Dissolved Bi in TaN [P-62m] (rich limits set by the pure elements or spontaneous vacancies, ignoring other compounds) was studied in RPBE on r²SCAN geometries (remark: the same calculation in r2SCAN missed its lab check; may not be converged with the cell's size; this route is in doubt), where its equilibrium activation energy of diffusion by Ta vacancies, from its most stable site (Ta-rich) equals 6.69 eV and its equilibrium activation energy of diffusion by Ta vacancies, from its most stable site (N-rich) equals 4.73 eV.
the formation of surface-bound ethylcyclopentadienyl and SiCl from adsorbed cyclo[C(CH2CH3)(SiCl)CHCHCHCH] on the mixed Co–Si termination of CoSi2(110) was studied in r²SCAN+rVV10//rev-vdW-DF2 (remark: not checked against measurements), where its reaction energy (each species adsorbed separately) equals -0.60 eV.